Crystal  Symmetry  Method  Result
kagome LuV₆Sn₆  -  DFT (r2SCAN)  lutetium 5d occupation number per atom 2.5; occupied Lu 5d band center relative to the Fermi level -2.49 eV; lutetium 4f occupation number per atom 14; occupied Lu 4f band center relative to the Fermi level -4.88 eV; vanadium 3d occupation number per atom 4.0; occupied V 3d band center relative to the Fermi level -1.45 eV
Ru₂ZnSi  Fm-3m  DFT (r2SCAN)  ruthenium 4d occupation number per atom 7.7; occupied Ru 4d band center relative to the Fermi level -2.37 eV; zinc 3d occupation number per atom 9.9; occupied Zn 3d band center relative to the Fermi level -7.34 eV; silicon 3p occupation number per atom 2.8; occupied Si 3p band center relative to the Fermi level -4.46 eV
Cs2CeS2Br2  I4/mmm  r2SCAN+rVV10  cesium 5p occupation number per atom 6.0; band center ε_5p − E_VBM of occupied Cs states -7.80 eV; cerium 5d occupation number per atom 2.2; cerium 4f occupation number per atom 1.0; band center ε_4f − E_VBM of occupied Ce states -1.36 eV; sulfur 3p occupation number per atom 4.6
barium zinc diphosphate  P-1  DFT (r2SCAN)  barium 5p occupation number per atom 6.0; band center ε_5p − E_VBM of occupied Ba states -10.00 eV; zinc 3d occupation number per atom 9.9; band center ε_3d − E_VBM of occupied Zn states -3.90 eV; phosphorus 3p occupation number per atom 1.1; band center ε_3p − E_VBM of occupied P states -5.12 eV
Ba3SrAl8  R3m  DFT (r2SCAN)  barium 5p occupation number per atom 5.9; occupied Ba 5p band center relative to the Fermi level -13.55 eV; aluminum 3p occupation number per atom 2.5; occupied Al 3p band center relative to the Fermi level -2.34 eV
Pd₉InSn₂  P4/mmm  DFT (r2SCAN)  tin 5s occupation number per atom 1.4; occupied Sn 5s band center relative to the Fermi level -7.50 eV; tin 5p occupation number per atom 2.4; occupied Sn 5p band center relative to the Fermi level -4.17 eV
FrCeS₂  R-3m  r2SCAN+rVV10  cerium 5d occupation number per atom 1.7; cerium 4f occupation number per atom 1.2; band center ε_4f − E_VBM of occupied Ce states -0.31 eV; sulfur 3p occupation number per atom 4.9; band center ε_3p − E_VBM of occupied S states -2.97 eV
Co₅(P₂O₇)₄  P-1  r2SCAN+U  cobalt 3d occupation number per atom 6.8; band center ε_3d − E_VBM of occupied Co states -5.22 eV; phosphorus 3p occupation number per atom 1.1; band center ε_3p − E_VBM of occupied P states -5.85 eV; oxygen 2p occupation number per atom 5.0; band center ε_2p − E_VBM of occupied O states -3.50 eV